Simulation summary

Calculations on β-cristobalite AlPO4 with DD-r2SCANH yield a DD-r²SCANH E_g(min. direct) − E_g(fundamental) of 0.00 eV.

Calculations on Ga1 I4 Li1 [P2_1/c] with DD-r2SCANH with spin-orbit coupling yield a DD-r²SCANH E_g(min. direct) − E_g(fundamental) of 0.11 eV.

Calculations on As1 O5 V1 [Pnma] with DD-r2SCANH with spin-orbit coupling yield a DD-r²SCANH E_g(min. direct) − E_g(fundamental) of 0.00 eV.

With DD-r2SCANH, we obtain for Al2O3 [P4/m] a DD-r²SCANH E_g(min. direct) − E_g(fundamental) of 0.25 eV.

With DD-r2SCANH, we obtain for F24 H12 K1 O2 V3 [R-3] a DD-r²SCANH E_g(min. direct) − E_g(fundamental) of 0.00 eV.